[PET-OMat-S (machine-learned potential)] Ti2Nb2C3 in R-3m, rhombohedral: stiffness matrix element C44 = 57.35 GPa, Poisson's ratio ν_H in the Hill approximation = 0.309, polycrystalline longitudinal sound velocity = 7.311 km s⁻¹, transverse acoustic velocity v_T in polycrystalline form = 3.843 km s⁻¹, elastic Debye temperature θ_D = 555.9 K
[HSE06+D3] C2P2O6S2 in C2/c, monoclinic, external pressure of 6 GPa: computed E_g = 2.8 eV
[AM05] AlGa4NP4 in R3m, rhombohedral: computed E_g = 0.2 eV
[DFT-r2SCAN] Hg2Mg3S4Se in R3m, rhombohedral: effective mass of electrons = 0.16 m₀
[EAM (force field)] Ta7W5 in Cmmm, orthorhombic (remark: without LO-TO splitting): highest phonon wavenumber at q = 0 (without LO–TO splitting) = 199 cm⁻¹
[DFT-PBEsol] Ba3ScCa2O9 in P-3m1, trigonal: E_form = -2.2 eV/atom
[r2SCAN0] Mg6SnO8 in Fm-3m: computed E_g = 6.8 eV
[DFT-r2SCAN] TaB in Cmcm, +0.5% biaxial strain in the (001) plane: largest Ta–ligand distance in the first coordination shell = 2.579 Å, lattice strain Δd/d_0 of the (001) planes = -0.278 %
[DFT-r2SCAN] HgScAu in Cmcm: atomic volume = 20 A^3/atom
[DFT-r2SCAN] Mg4Sc6HfZr in I4/mmm, tetragonal, (001)-plane biaxial strain: +2%: atomic volume = 24 A^3/atom
[DFT-HSE06] AgNaIn2S4 in I-42m (remark: doubtful): hole effective mass m_h* harmonically averaged over directions = 0.663 m₀
[rev-vdW-DF2] C3H5NS2 in P-1, triclinic, external pressure of 4.5 GPa: computed direct band gap = 2.373 eV
[DFT-r2SCAN] FePbTeO6 in P312, trigonal: atomic volume = 13 A^3/atom
[DFT-r2SCAN] Sr2CaNbO6 in C2/m, monoclinic: density of states within about 0.2 eV of the Fermi energy = 1.098 states/eV per atom
[rev-vdW-DF2] VSn2PtS8 in P2/m, monoclinic, -3.6% axial strain along [100] at fixed cross-section: total magnetic moment per atom = 0.1 μB/atom
[MACE-MPA-0 (machine-learned potential)] Re4Fe2PdNi3 in P4mm (remark: without LO-TO splitting): highest phonon wavenumber at q = 0 (without LO–TO splitting) = 228 cm⁻¹
[DFT-r2SCAN] Ti8FeCo3In4 in P1, triclinic, external pressure of 8 GPa: atomic volume = 16 A^3/atom
[DFT-PBEsol] Ti4CoO8 in C2/m: atomic volume = 11 A^3/atom
[DFT-r2SCAN] KGaGeO4 in I-4, tetragonal, ordered, space group I-4, 100% unlike pairs: atomic volume = 16 A^3/atom
[DFT-r2SCAN] KNaBeGeCl6 in R3, -2% biaxial strain in the (0001) plane: E(ε) − E(0) = 1.483 meV/atom, mean in-plane normal stress in the tension-positive convention = -0.384 GPa
[PET-MAD-S 1.6 (machine-learned potential)] Cu2CdSnS2Se2 in P1, triclinic, ordered, space group P1, 67% unlike pairs: atomic volume = 23 A^3/atom
[DFT-HSE06] germanium monosulfide in Amm2, orthorhombic: computed E_g = 0.0 eV [expt.: GeS (orthorhombic): band gap 1.6 eV (indirect)]
[rSCAN] HfPt2Se6 in C2/m, monoclinic (remark: doubtful: it includes the strain energy of another functional's geometry): E_form = -0.8 eV/atom
[rev-vdW-DF2] HfPtSe4 in P1, triclinic, ordered, space group Cm, 33% unlike pairs: atomic volume = 24 A^3/atom